[r2SCAN+rVV10] Ca2(O2)F2 in C2/m, (11-1) surface (remark: may be polar): γ_surf = 0.7 J/m2
[DFT-r2SCAN] cesium titanium oxide Cs4TiO4 in P-1, triclinic, (0 1 1) face (remark: perhaps lowered by a distortion): γ_surf = 0.2 J/m2
[DFT-r2SCAN] Co2BeSi in Fm-3m, (210) surface: γ_surf = 2.9 J/m2
[r2SCAN+rVV10] Cs4Ba3Bi(CO3)4SeF3 in P-6m2, (0001) surface: γ_surf = 0.3 J/m2
[DFT-r2SCAN] barium rhenium oxide Ba2Re2O9 in Pnma, orthorhombic, (2 1 0) face: γ_surf = 0.4 J/m2
[r2SCAN+rVV10] Pt4Ge3As2Te3 in R3, rhombohedral, (01-12) face: γ_surf = 1.3 J/m2
[r2SCAN+D4] Zr2CI2 in P-3m1, trigonal, (0001) face: γ_surf = 0.1 J/m2
[r2SCAN+rVV10] copper tin antimonide Cu3Sn2Sb in P63/mmc, hexagonal, (11-23) face: γ_surf = 1.0 J/m2
[DFT-PBEsol] lanthanum gallium aluminum nitride La2Ga3AlN6 in P1, triclinic, (0 1 0) face: γ_surf = 1.2 J/m2
[r2SCAN+rVV10] lithium aluminum germanide LiAlGe6 in P-1, triclinic, (1 -1 0) face: γ_surf = 1.1 J/m2
[DFT-r2SCAN] SrCdSnGeO6 in R3, rhombohedral, (10-17) face: γ_surf = 0.9 J/m2
[r2SCAN+rVV10] indium gallium sulfide InGaS2 in Pnma, orthorhombic, (1 0 0) face: γ_surf = 0.7 J/m2
[r2SCAN+rVV10] Mg2HgZnTe4 in I-4, (110) surface: γ_surf = 0.4 J/m2
[DFT-r2SCAN] strontium lanthanum nickel oxide SrLaNiO4 in I4mm, tetragonal, (1 0 1) face: γ_surf = 1.2 J/m2
[DFT-r2SCAN] La2TiNbO3N3 in P21, monoclinic, (1 0 0) face: γ_surf = 1.1 J/m2
[DFT-PBEsol] intermetallic Sc2Ti2WIn in P4/mmm, tetragonal, (0 0 1) face: γ_surf = 1.3 J/m2